Computed values

Formula  Case  Functional  Remark  a_iso(⁶⁷Zn) [MHz]  b(⁶⁷Zn) (hyperfine convention A∥ = a + 2b) [MHz]
zincite (ZnO)  Al on the Zn site complexed with Ag on the Zn site (Al_Zn–Ag_Zn), charge +1, spin 1/2, about C1 symmetry, nucleus: Zn with 4 O at 1.95 to 2.03 Å, 3.35 Å from the atom with the most spin  DD-PBE0 on HSE06 geometries  the isotropic part lacks core polarization  -7.96  -0.99